DFT results

Crystal & System & Method & Integrated spin density summed over all Si sites [electrons] & Integrated spin density summed over all Zn sites [electrons] \\
\hline
diamond cubic elemental silicon & $\mathrm{Zn_{Si}}$, charge -1, spin 1/2, about Cs symmetry & HSE06 & 0.87 & 0.13 \\